With rev-vdW-DF2, we obtain for SiHI2 adsorbed on CsCl-type RuSi(110), Ru/Si termination, O precoverage 12.3 nm⁻² (0.97 nm² of surface per periodic cell) (remark: the surface itself rearranges; the layer rearranges into a lower form than its reference; the search may have missed a lower arrangement of the layer; may include a further rebuilding of the surface) a d(Si_ads–Ru_surf), shortest of 2.37 Å, a shortest bond between an Si atom of the adsorbate and an Si atom of the surface of 2.87 Å, a d(I_ads–Ru_surf), shortest of 2.99 Å, a longest intra-adsorbate I-Si bond length of 2.74 Å and a Si-H bond length of the adsorbed species of 1.49 Å.